Computed values

| Compound | System | Theory | Remark | Favoured charge state q at E$_F$ = E$_{VBM}$ of β-Ga$_2$O$_3$ [e] | Stable charge state at E$_F$ = CBM of β-Ga$_2$O$_3$ [e] |
|---|---|---|---|---|---|
| O vacancy with 2 N in place of 2 O beside it near the interface of amorphous Al2O3 on β-Ga2O3(-201) | 1.1 Å into the β-Ga2O3 from interface 1 | r²SCAN | one site in one model; shallow levels aren't counted; involves a charge at which two N have bonded as N2 or its anion; the defect moves or rebonds away from this site; includes a wider rearrangement of the stack; a broken-symmetry spin state | 6 | -2 |
| V_O + 2F defect close to the β-Ga$_2$O$_3$($\bar{2}$01)/amorphous SiO$_2$ interface | 1.0 Å into the β-Ga2O3 from interface 1 | HSE06 | one site in one model; shallow levels aren't counted | 1 | 0.00 |